Computed values

Compound  Space group  Theory  Result
ScZrB24  R-3m, rhombohedral  r2SCAN  states at the Fermi level per eV per atom of its element (Sc 3d) 0.34; states at the Fermi level per eV per atom of its element (Zr 4d) 0.35; states at the Fermi level per eV per atom of its element (B 2p) 0.064
CaV2O(PO4)2  Pnma  r²SCAN+U shifted to the HSE06 gap  refractive index at long wavelengths 1.78; electronic permittivity 3.18; refractive index at 589 nm 1.82; birefringence at long wavelengths 0.038; birefringence at 589 nm 0.037; onset of direct absorption at 1 per μm 2.88 eV
Y2Ni4AgGe3  P-4m2, tetragonal  r2SCAN  unscreened plasma energy of free electrons 4.36 eV; least unscreened plasma energy over polarisations 3.90 eV; lowest plasmon 15.15 eV; plasmonic quality −ε1/ε2 at 633 nm 0.27; sunlight absorbed by an opaque piece 41 %; daylight through a 10 nm film 34 %
KCa2PuBr8  P2/m, monoclinic  r²SCAN+rVV10  nearest neighbours (Ca–Br) 2.84 Å; nearest neighbours (Pu–Br) 2.86 Å; nearest neighbours (K–Br) 3.10 Å
Ni2Au2Zn3  C2/m  r2SCAN  colour CIELAB (L*) 79; colour CIELAB (a*) 0.00; colour CIELAB (b*) 2; colour CIELAB (C*) 2
ordered K0.5Na0.5InCl4  I-4, tetragonal  r²SCAN+rVV10  electron density of states mass 0.54 m_e; effective density of conduction states at 300 K 9.9e+18 per cm³; distance to the next conduction band 1.11 eV; hole mass 5.2 m_e; hole density of states mass 11 m_e; effective density of valence states at 300 K 9.8e+20 per cm³
C19H16CrO3Si  P-1, triclinic  r²SCAN+rVV10  nearest neighbours (H–C) 1.08 Å; nearest neighbours (C–O) 1.16 Å; nearest neighbours (C–C) 1.22 Å; nearest neighbours (Cr–C) 1.82 Å; nearest neighbours (Si–C) 1.82 Å
TiNb14Al  P4/mmm, tetragonal  r2SCAN  states at the Fermi level per eV per atom of its element (Ti 3d) 1.60; states at the Fermi level per eV per atom of its element (Nb 4d) 1.14; states at the Fermi level per eV per atom of its element (Al 3p) 0.36